NaIrO$_{3}$ in Fd$\bar{3}$m / DFT-PBE / net magnetization: 0.0 μB per atom
GdBi$_{2}$O$_{4}$Cl in P4/mmm / r2SCAN+rVV10 / density ρ: 8.39 g/cc / energy relative to competing phases: -82 meV per atom / energy of cohesion: 5.03 eV per atom
CuPN$_{2}$ in Pna2$_{1}$ / DFT-r2SCAN / net magnetization: 0.0 μB per atom
Pb$_{2}$GaCl$_{7}$ in P2$_{1}$/m / r2SCAN+rVV10 / density ρ: 4.26 g/cc / energy relative to competing phases: 13 meV per atom / energy of cohesion: 3.27 eV per atom
CuAlS$_{2}$ in P2$_{1}$/c / DFT-r2SCAN / E$_{f}$: -0.8 eV per atom
YAu$_{2}$Zn in Fm$\bar{3}$m / DFT-r2SCAN / net magnetization: 0.0 μB per atom
(H2O2)(Cl2)2 in P21/c / r2SCAN+D3 / average volume per atom: 19 Å3/atom
PtGeTe in P21/c / r2SCAN+rVV10 / density ρ: 10.24 g/cc / energy of cohesion: 4.72 eV per atom / DOS at the Fermi level: 0.055 per eV per atom